Calculated properties

Ni₂In₃ (P3̄m1); r2SCAN; magnetic moment per atom: 0.00 Bohr magnetons per atom
Cs₂NaAlH₆ (Fm3̄m); r2SCAN+rVV10; magnetic moment per atom: 0.00 Bohr magnetons per atom
AcRhF₆ (R3̄); r2SCAN; magnetic moment per atom: 0.00 Bohr magnetons per atom
TbPo (P-6m2); r2SCAN (remark: 4f moments left out); magnetic moment per atom: 0.41 Bohr magnetons per atom
LiMnF3 (R3c); r2SCAN+U; magnetic moment per atom: 0.00 Bohr magnetons per atom
SrSn₂BrF₅ (P4mm); r2SCAN+rVV10; magnetic moment per atom: 0.00 Bohr magnetons per atom
SbCl₂F (P1̄); r2SCAN+rVV10; magnetic moment per atom: 0.00 Bohr magnetons per atom
YOBr₂ (C2/m); r2SCAN+rVV10; magnetic moment per atom: 0.00 Bohr magnetons per atom